Li11Mg6Al15As4Se8S20 [P-42m] by HSE06 hybrid DFT → computed band gap 3.66 eV
Ni2TiIn [Pmma], (001)-oriented surface, no spin by r2SCAN meta-GGA → E_surf 0.71 J m⁻²
PbMnF8 [C2/m] by r2SCAN+rVV10 → formation enthalpy -2.32 eV/atom
HoY3Ti4O14 [C2/c] by r2SCAN meta-GGA (remark: 4f levels left out) → computed band gap 3.28 eV
Pt2PdSi [Pnma], (111) surface by r2SCAN meta-GGA → E_surf 1.61 J m⁻²
ScHf6Zr3N12 [P2/m], (310)-oriented surface by DFT-LDA → work function Φ 3.02 eV
ordered ZnSn0.5Si0.5As2 [I-42m], (001)-oriented surface by r2SCAN+rVV10 → E_surf 0.75 J m⁻²
NiCoO2 [R-3m] by r2SCAN+U → bulk elastic modulus 204 GPa
CuMn2AlO6 [C2/m] by r2SCAN+U → cell volume per atom 11.9 Å³ per atom
ScNi4Ge [Cccm] by r2SCAN meta-GGA → G 74 GPa, Young's modulus (Y) 195 GPa
H4Si2C2OF2 [Imm2] by r2SCAN+rVV10 → hole self-trapping energy 0.10 eV, position of the hole polaron level relative to the valence band edge 1.10 eV
CuHg2InSe4 [Cm] by r2SCAN+rVV10 → elongation ratio of the Wulff shape 1.34, equilibrium crystal shape (ECS) flatness 1.12, percentage of total facet area from the dominant form in the equilibrium morphology 26 %, average surface energy of the equilibrium crystal shape 0.38 J m⁻², energy of formation for a particle 5 nanometres in size -0.281 eV/atom, sphericity of the Wulff shape 0.91
LuNiB4 [I4/mmm] by r2SCAN meta-GGA → formation enthalpy -0.60 eV/atom
ordered RhIn0.5Al0.5 [P4/mmm] by r2SCAN meta-GGA → computed band gap 0.00 eV
RbHf6N7 [P3m1] by r2SCAN meta-GGA → cell volume per atom 12.8 Å³ per atom
PrClF2 [P-3m1] by r2SCAN+rVV10 → cell volume per atom 18.1 Å³ per atom
Nd2O3 [R-3c] by HSE06 hybrid DFT → mass per unit volume 6.72 g/cc, E_hull (compound itself excluded from the hull) 54 meV atom⁻¹; vs lab value: Nd2O3 (P-3m1): density 7.31 g/cm³
GeS2 [I-43m], P_S defect by the study of a defect (r2SCAN+rVV10, along one configuration coordinate) → room-temperature linewidth of the acceptor emission band 0.37 eV, total Huang-Rhys (HR) factor of the defect centre 10.7
Mg3Se2S [C2] by r2SCAN+rVV10 → bulk elastic modulus 54 GPa
Ba12Zr9Mo2O36 [R-3m] by r2SCAN meta-GGA → magnetization M 0.00 μ_B/atom
Cs2Ge2SiO7 [Pmn21] by r2SCAN+rVV10 → magnetization M 0.00 μ_B/atom
Ni7RhAs7Se8S [P1], (100) surface, slab: large by BEEF-vdW, on RPBE's structures → H adsorption energy (BEEF-vdW) -0.22 eV
Li3Ta8Ir8Al3Sn3Ge2 [R3m] by TASK → computed difference between the minimum direct gap and the fundamental gap with the TASK functional 0.00 eV
LaAcO3 [P3m1] by r2SCAN+rVV10 → formation enthalpy -3.69 eV/atom
hP16-WB3, (10-13)-oriented surface by r2SCAN meta-GGA → E_surf 3.47 J m⁻²
BiAsO3 [Pna21] by r2SCAN meta-GGA → bulk elastic modulus 28 GPa
CsZr8Si8Sb4Te4 [Cmmm] by r2SCAN+rVV10 → formation enthalpy -0.83 eV/atom
BaPaN2 [P4/nmm] by r2SCAN+rVV10 (remark: the magnetic order is undecided) → magnetization M 0.22 μ_B/atom
Pt7Al [P4/mbm] by r2SCAN meta-GGA (remark: the magnetic order is undecided) → magnetization M 0.07 μ_B/atom
YSb(BF4)2F6 [C2221] by r2SCAN meta-GGA → formation enthalpy -3.14 eV/atom
ThSnGe [Cmcm], (021)-oriented surface by r2SCAN meta-GGA (remark: on (021), next to Ge, Sn and Th) → r2SCAN activation energy for H2 dissociation from the gas phase 0.48 eV, r2SCAN H2* dissociation barrier 0.62 eV, r²SCAN transition state energy for dissociative chemisorption of H2 0.48 eV, r2SCAN final-state (FS) energy of H2 split into neighbouring adsorbates 0.04 eV
GeMoO4 [Cmmm], (100) surface by r2SCAN+U → E_surf 1.18 J m⁻²